DFT results

FeCo (P-6m2, No. 187) | r2SCAN meta-GGA | density of states within about 0.2 eV of the Fermi level: 1.665 states/eV per atom | mean Fermi velocity: 2.628 10⁵ m/s
AgTlI<sub>2</sub> (I4/mcm, No. 140) | DFT (PBEsol) (remark: doubtful) | mean electronic relative permittivity: 7.250 | long-wavelength refractive index (mean over directions): 2.693
CsCl-type TaMo | MS2 | volume: 16.4 Å³ per atom
CaTi<sub>2</sub>Sn<sub>2</sub> (P4/nmm, No. 129) | SevenNet-0 (machine-learned potential) | formation energy: -0.14 eV per atom
MgZnSe2 (Cm) | rev-vdW-DF2+U | electron effective mass: 0.15 electron masses
PtNi<sub>2</sub> (P2/m, No. 10), +1% isotropic strain within the (001) plane | EAM (force field) | volume: 12.0 Å³ per atom
diiron trioxide (Fe<sub>2</sub>O<sub>3</sub>) (R-3c, No. 167) | LAK | magnetic moment: 0.98 μB per atom; vs measured: Fe2O3 (γ (maghemite), cubic): saturation moment per atom 0.48 μB
Cd<sub>3</sub>S<sub>2</sub>Te (P3m1, No. 156), -3% biaxial strain in (0001), no Poisson relaxation | Stillinger-Weber (force field) | lowest optical phonon at the zone centre (negative if imaginary): 58.87 cm⁻¹